Simulation summary

Q: What does PBEsol on HSE06 geometries give for B_Si–H_i in α-quartz SiO2 (P3221) (charge +1, spin 1/2, about C1 symmetry, nucleus: H with 1 O at 0.98 Å, part of the defect, 2.92 Å from the atom with the most spin) (remark: HSE06, which gave the structure, may spread the hole too far)?
A: The isotropic ¹H hyperfine coupling a is 0.12 MHz, the axial ¹H hyperfine coupling b (A∥ = a + 2b) is 1.94 MHz and the net spin on the atom (in its Voronoi cell) is -0.001 electrons.

Task: estimate the DD-PBE0 on HSE06 geometries result for H_i–N_i in wurtzite AlN (charge +1, spin 1/2, about C1 symmetry, nucleus: H with 1 N at 1.03 Å, part of the defect, 1.92 Å from the atom with the most spin).
Answer: isotropic ¹H hyperfine coupling a -14.9 MHz, axial ¹H hyperfine coupling b (A∥ = a + 2b) 8.85 MHz and net spin on the atom (in its Voronoi cell) 0.012 electrons

Q: What does HSE06 hybrid DFT give for H_i–H_i in Si2N2O (Cmc21) (charge +1, spin 1/2, about C1 symmetry, nucleus: H with 1 N at 1.06 Å, part of the defect, 1.52 Å from the atom with the most spin) (remark: this charge is never the stable one)?
A: The isotropic ¹H hyperfine coupling a is -28.7 MHz, the axial ¹H hyperfine coupling b (A∥ = a + 2b) is 27.6 MHz, the net spin on the atom (in its Voronoi cell) is 0.052 electrons, the net s spin on the atom (in its PAW sphere) is -0.006 electrons and the net p spin on the atom (in its PAW sphere) is 0.010 electrons.

Task: estimate the PBEsol on HSE06 geometries result for Cl_O–H_i in alpha-Al2O3 (R-3c) (charge +1, spin 1/2, about C1 symmetry, nucleus: H with 2 Al at 1.83 to 1.93 Å and 6 O at 2.00 to 2.09 Å, part of the defect and with the most spin) (remark: this charge is never the stable one).
Answer: isotropic ¹H hyperfine coupling a 1250 MHz, axial ¹H hyperfine coupling b (A∥ = a + 2b) 9.35 MHz and net spin on the atom (in its Voronoi cell) 0.594 electrons